{"compound": "the first transition state in the aqueous oxidation of the Si-Si bond of SiH2(OH)-Si(SiH3)3 (a cluster model of silicon) by peracetic acid", "system": "3 further explicit waters, etchant at 1 mol/L, multistep oxidation; at this point: Si-O forms and H transfer", "method": "ωB97M-V/SMD//B3LYP-D4", "WBI of the Si–Si bond to the leaving group": 0.91, "IAO partial charge of the central Si [e]": 0.91, "q_IAO(leaving Si) [e]": -0.23, "Wiberg bond index (WBI) for the incipient Si–O bond": 0.21}
{"compound": "second transition state in the aqueous oxidation of the Si-Si bond of SiH2(OH)-Si(SiH3)2GeH3 (a cluster model of SiGe) by H2O2", "system": "3 further explicit waters, etchant at 1 mol/L, multistep oxidation; at this point: H transfer", "method": "ωB97M-V/SMD//B3LYP-D4", "WBI of the Si–Si bond to the leaving group": 0.83, "IAO partial charge of the central Si [e]": 0.95, "q_IAO(leaving Si) [e]": -0.20}